Formula, Space group, System, Theory, Remark, Vertical photoionization energy (hole release from charge +4) [eV]
monoclinic HfO2, "P2_1/c, #14", "substitutional Br on the O site (Br_O), on the O site with 3 Hf neighbours at a mean 2.08 Å, net spin 1 μB at charge +4 and 0 μB at charge +3", HISS, it has rearranged away from the named sites; one charge is never the lowest (negative U); the host also self-traps holes; such values missed their lab check, 1.89